We ran PBEsol on a neutral Au interstitial in Sr3Pd8Au [C2/m] (36-atom cell) (remark: doubtful: a label or description may not fit the structure that was computed) and found that its near-Fermi-level density of states (DOS, window half-width ≈ 0.4 eV) is 0.606 states/eV per atom.
When Cr incorporated on the W sublattice (Cr_W) in C₄Ti₂VW [No. 2] (sublattice concentration 1/4) is calculated with HSE06, the near-Fermi-level density of states (DOS, window half-width ≈ 0.4 eV) is 0.253 states/eV per atom, the electron spin polarization in an energy window around EF is -4.12 %, the total magnetic moment per cell is 3.611 Bohr magnetons and the maximum local spin moment is 2.343 Bohr magnetons.
When Hg incorporated on the Zn sublattice (Hg_Zn) in AgBa₃Sr₃Zn₂ [No. 157] (sublattice concentration 1/6) is calculated with r2SCAN, the near-Fermi-level density of states (DOS, window half-width ≈ 0.4 eV) is 1.165 states/eV per atom.
We ran r2SCAN on neutral antisite As on the Ni sublattice (As_Ni) in AsNb₄Ni [No. 124] (calculated in a cell of 24 atoms) and found that its near-Fermi-level density of states (DOS, window half-width ≈ 0.4 eV) is 0.753 states/eV per atom.
When CSb₂Ti₆ [No. 189] is calculated with r²SCAN+D3(BJ), the near-Fermi-level density of states (DOS, window half-width ≈ 0.4 eV) is 0.831 states/eV per atom.
We ran LDA on a neutral Br vacancy in La5Sn3Br [P63/mcm] (36-atom cell) and found that its near-Fermi-level density of states (DOS, window half-width ≈ 0.4 eV) is 0.883 states/eV per atom.
When Zr7TiCo4 [Imma] (far pair) is calculated with HSE06, the near-Fermi-level density of states (DOS, window half-width ≈ 0.4 eV) is 0.783 states/eV per atom.
We ran HSE06 on W incorporated on the Hf sublattice (W_Hf) (6-fold site) in Co₄Ge₄Hf₃ [No. 12] (sublattice concentration 1/9) and found that its near-Fermi-level density of states (DOS, window half-width ≈ 0.4 eV) is 0.358 states/eV per atom.
We ran PBEsol on Li incorporated on the Mg sublattice (Li_Mg) in GeIrMgRu [No. 216] (sublattice concentration 1/8) and found that its near-Fermi-level density of states (DOS, window half-width ≈ 0.4 eV) is 0.518 states/eV per atom.
When AsIn₄NP₂ [No. 25] is calculated with r²SCAN+SOC, the near-Fermi-level density of states (DOS, window half-width ≈ 0.4 eV) is 0.032 states/eV per atom.
When W incorporated on the Nb sublattice (W_Nb) in Nb₂PdS₆ [No. 12] (sublattice concentration 1/6) is calculated with HISS, the near-Fermi-level density of states (DOS, window half-width ≈ 0.4 eV) is 0.108 states/eV per atom.
We ran WC on Fe₂Ni₃Pt₃ [No. 22] and found that its near-Fermi-level density of states (DOS, window half-width ≈ 0.4 eV) is 0.897 states/eV per atom, its electron spin polarization in an energy window around EF is -54.43 % and its maximum local spin moment is 3.076 Bohr magnetons.
When a neutral vacancy on the La sublattice (V_La) in BIr₂LaZn₂ [No. 123] (calculated in a cell of 24 atoms) is calculated with HSE06, the near-Fermi-level density of states (DOS, window half-width ≈ 0.4 eV) is 0.310 states/eV per atom.
We ran r2SCAN on Co3AuN [Pm-3m] and found that its near-Fermi-level density of states (DOS, window half-width ≈ 0.4 eV) is 0.589 states/eV per atom, its electron spin polarization in an energy window around EF is -71.46 % and its maximum local spin moment is 1.673 Bohr magnetons.
When Au₅La [No. 191] is calculated with r2SCAN, the near-Fermi-level density of states (DOS, window half-width ≈ 0.4 eV) is 0.518 states/eV per atom.
When AuGa₄Ge₃Sr₂ [No. 115] is calculated with optB88-vdW, the near-Fermi-level density of states (DOS, window half-width ≈ 0.4 eV) is 0.313 states/eV per atom.
When neutral N at an interstitial site (Nᵢ) in CoFe₂Ga [No. 123] (calculated in a cell of 32 atoms) is calculated with r²SCAN+rVV10, the near-Fermi-level density of states (DOS, window half-width ≈ 0.4 eV) is 0.571 states/eV per atom, the electron spin polarization in an energy window around EF is -38.59 %, the total magnetic moment per cell is 52.77 Bohr magnetons and the maximum local spin moment is 2.798 Bohr magnetons.
We ran PBEsol on Au₇In₃ [No. 165] and found that its near-Fermi-level density of states (DOS, window half-width ≈ 0.4 eV) is 0.241 states/eV per atom.
We ran SCAN+rVV10 on Al₃Fe₂ [No. 139] and found that its near-Fermi-level density of states (DOS, window half-width ≈ 0.4 eV) is 0.830 states/eV per atom, its electron spin polarization in an energy window around EF is -4.07 % and its maximum local spin moment is 0.017 Bohr magnetons.
We ran HSE06 on Ag incorporated on the Zr sublattice (Ag_Zr) (6-fold site) in hexagonal zirconium(II) oxide (sublattice concentration 1/18) and found that its near-Fermi-level density of states (DOS, window half-width ≈ 0.4 eV) is 0.195 states/eV per atom.
When SrNb6Sn6 [P6/mmm] is calculated with PBEsol, the near-Fermi-level density of states (DOS, window half-width ≈ 0.4 eV) is 0.574 states/eV per atom.
When a neutral vacancy on the Sb sublattice (V_Sb) (8-fold site) in CuSb₃Zr₂ [No. 115] (calculated in a cell of 24 atoms) is calculated with PBEsol, the near-Fermi-level density of states (DOS, window half-width ≈ 0.4 eV) is 0.639 states/eV per atom.
We ran PBEsol on Al incorporated on the Sn sublattice (Al_Sn) in C₂Ge₃Si₃Sn₂ [No. 5] (sublattice concentration 1/6) and found that its near-Fermi-level density of states (DOS, window half-width ≈ 0.4 eV) is 0.228 states/eV per atom.
When a neutral vacancy on the Sb sublattice (V_Sb) (5-fold site) in Ca₂InRh₄Sb₃ [No. 115] (calculated in a cell of 30 atoms) is calculated with HSE06, the near-Fermi-level density of states (DOS, window half-width ≈ 0.4 eV) is 0.442 states/eV per atom.
We ran TPSS on TiMoC [R3m] and found that its near-Fermi-level density of states (DOS, window half-width ≈ 0.4 eV) is 0.737 states/eV per atom.
We ran r2SCAN on Si incorporated on the Ga sublattice (Si_Ga) (10-fold site) in Ga₄Ir₂Sc [No. 166] (sublattice concentration 1/16) and found that its near-Fermi-level density of states (DOS, window half-width ≈ 0.4 eV) is 0.398 states/eV per atom.
We ran HSE06 on Cu₂GeTe₃ (copper germanium telluride) [No. 9] and found that its near-Fermi-level density of states (DOS, window half-width ≈ 0.4 eV) is 0.042 states/eV per atom.
We ran PBEsol on neutral interstitial Cu (Cuᵢ) in Cu₂O₃ (dicopper trioxide) [No. 65] (calculated in a cell of 30 atoms) and found that its near-Fermi-level density of states (DOS, window half-width ≈ 0.4 eV) is 0.661 states/eV per atom, its total magnetic moment per cell is 0.000 Bohr magnetons and its maximum local spin moment is 0.000 Bohr magnetons.
When Ga₂In₄P₅Sb [No. 12] is calculated with r2SCAN, the near-Fermi-level density of states (DOS, window half-width ≈ 0.4 eV) is 0.413 states/eV per atom and the In₂GaSb₃–In₂GaP₃ mixing energy (C2/m endmembers as reference) is 13.75 meV/atom.
We ran HSE12s on monoclinic niobium(IV) telluride [No. 12] and found that its near-Fermi-level density of states (DOS, window half-width ≈ 0.4 eV) is 0.335 states/eV per atom.
We ran OFR2 on a neutral vacancy on the Ta sublattice (V_Ta) (site 2 of 2) in Se₂Ta₂Te₄W [No. 156] (calculated in a cell of 36 atoms) (remark: doubtful: the cells may differ in a second way, such as a distortion that only some of them made, so their differences needn't come from the stated change) and found that its near-Fermi-level density of states (DOS, window half-width ≈ 0.4 eV) is 0.440 states/eV per atom.
When neutral antisite S on the Sn sublattice (S_Sn) (site 2 of 2) in Nb₂S₇SeSn₂ [No. 156] (calculated in a cell of 36 atoms) is calculated with HISS, the near-Fermi-level density of states (DOS, window half-width ≈ 0.4 eV) is 0.274 states/eV per atom.